Computed values

Formula; Case; Functional; Remark; Result
SiHCl3 on Si-terminated C54 TiSi2(111) with preadsorbed CH3CH(CH3)O (4.4 nm⁻²); cell cross-section 1.36 nm^2; rev-vdW-DF2; "this method missed its lab check on clean surfaces; the surface itself rearranges; the layer rearranges into a lower form than its reference; the search may have missed a lower arrangement of the layer"; adsorption energy (negative values indicate binding) -0.29 eV
MeOH adsorbed on bare WC(0001), ending in W; intact molecule, surface coverage 1.14 nm^-2; RPBE; the same calculation in r2SCAN+rVV10 missed its lab check; E_ads (negative for stable adsorption) -0.34 eV
Si2H6 adsorbed on Si-terminated IrSi(011) (axes b < a < c) with 8.9 Cl per nm² adsorbed beforehand; cell cross-section 1.57 nm^2; r²SCAN+rVV10//rev-vdW-DF2; the same calculation in rev-vdW-DF2 missed its lab check on clean surfaces; adsorption energy (negative values indicate binding) -0.30 eV
SiH2Cl2 on fluorinated monoclinic ZrO2(001) with F_br at 7.5 nm⁻²; intact molecule, surface coverage 0.93 nm^-2; HSE06-D3//r²SCAN+rVV10; "not checked against measurements; at best metastable, as a reacted form is lower in r2SCAN+rVV10"; E_ads (negative for stable adsorption) -0.76 eV